Simulation summary

- monoclinic HfO2 (P2_1/c), F–C defect pair (F_O–C_O), charge 0, spin 1/2, on the O site with 4 Hf at a mean 2.20 Å and the O site with 3 Hf at a mean 2.08 Å, about C1 symmetry, nucleus: F with 3 Hf at 2.10 to 2.34 Å, part of the defect, 2.63 Å from the atom with the most spin: HSE06 (remark: this charge is never the stable one; in a test radical the isotropic part was over 25% off the all-electron value) smallest-magnitude principal value of the ¹⁹F hyperfine tensor 2.83 MHz, ¹⁹F principal hyperfine coupling constant (intermediate in magnitude) -10.7 MHz, largest-magnitude principal value of the ¹⁹F hyperfine tensor -14.5 MHz, core spin-polarization component of the ¹⁹F isotropic HFCC -1.16 MHz
- sinoite (Si2N2O), H–F defect pair (H_i–F_O), charge -1, spin 1/2, about Cs symmetry, nucleus: F with 2 Si at 1.90 to 1.94 Å, part of the defect, 1.9 Å from the atom with the most spin: HSE06 (remark: this charge is never the stable one; in a test radical the isotropic part was over 25% off the all-electron value) smallest-magnitude principal value of the ¹⁹F hyperfine tensor 154 MHz, ¹⁹F principal hyperfine coupling constant (intermediate in magnitude) 162 MHz, largest-magnitude principal value of the ¹⁹F hyperfine tensor 547 MHz, core spin-polarization component of the ¹⁹F isotropic HFCC -83.6 MHz
- alpha-quartz SiO2 (P3221), C on O's site next to interstitial F, charge 0, spin 1/2, about C1 symmetry, nucleus: F with 1 C at 1.36 Å, part of the defect, 1.36 Å from the atom with the most spin: HSE06 (remark: in a test radical the isotropic part was over 25% off the all-electron value) smallest-magnitude principal value of the ¹⁹F hyperfine tensor -79.9 MHz, ¹⁹F principal hyperfine coupling constant (intermediate in magnitude) -107 MHz, largest-magnitude principal value of the ¹⁹F hyperfine tensor 589 MHz, core spin-polarization component of the ¹⁹F isotropic HFCC -145 MHz
- Si, F–C defect pair (F_i–C_Si), charge 0, spin 1/2, about Cs symmetry, nucleus: F with 2 Si at 1.75 to 1.83 Å, part of the defect, 1.83 Å from the atom with the most spin: HSE06 (remark: this charge is never the stable one; probably depends on the cell's size; rough, as it's sensitive to the k-mesh; in a test radical the isotropic part was over 25% off the all-electron value) smallest-magnitude principal value of the ¹⁹F hyperfine tensor 186 MHz, ¹⁹F principal hyperfine coupling constant (intermediate in magnitude) 187 MHz, largest-magnitude principal value of the ¹⁹F hyperfine tensor 206 MHz, core spin-polarization component of the ¹⁹F isotropic HFCC 0.66 MHz
- InGaZnO4 (P2/m), F–F defect pair (F_i–F_O), Ga and Zn ordered in rows, charge +1, spin 1/2, on the O site with 2 Ga and 2 Zn at a mean 1.99 Å, about C1 symmetry, nucleus: F with 1 Ga at 1.83 Å, part of the defect, 4.05 Å from the atom with the most spin: HSE06 (remark: in a test radical the isotropic part was over 25% off the all-electron value) smallest-magnitude principal value of the ¹⁹F hyperfine tensor 0.64 MHz, ¹⁹F principal hyperfine coupling constant (intermediate in magnitude) -2.06 MHz, largest-magnitude principal value of the ¹⁹F hyperfine tensor -3.87 MHz, core spin-polarization component of the ¹⁹F isotropic HFCC -0.87 MHz
- rutile SnO2 (P42/mnm), F on O's site next to a vacancy of Sn, charge -2, spin 1/2, about C1 symmetry, nucleus: F with 2 Sn at 2.05 to 2.07 Å, part of the defect, 4.54 Å from the atom with the most spin: HSE06 (remark: in a test radical the isotropic part was over 25% off the all-electron value) smallest-magnitude principal value of the ¹⁹F hyperfine tensor -0.89 MHz, ¹⁹F principal hyperfine coupling constant (intermediate in magnitude) -1.00 MHz, largest-magnitude principal value of the ¹⁹F hyperfine tensor 1.44 MHz, core spin-polarization component of the ¹⁹F isotropic HFCC 0.00 MHz